Calculated properties

r²SCAN+rVV10 predicts that Ga₃SbSeS₂ [Cm, #8] has a total magnetic moment per atom of 0.00 μ_B/atom. diffusion Monte Carlo on cohesion (with LDA's fixed nodes) predicts that Sb₄Te₃Se₃ [Cm, #8] has a DMC cohesive energy of 2.81 eV atom⁻¹. r²SCAN+rVV10 predicts that NiFeAl₂S₅ [P2/m, #10] has a formation energy of -0.91 eV atom⁻¹. BEEF-vdW predicts that Ti₃Fe₃N [Fd-3m, #227] has a density of 6.25 g cm⁻³ and a density of states at the Fermi energy of 0.41 per eV per atom.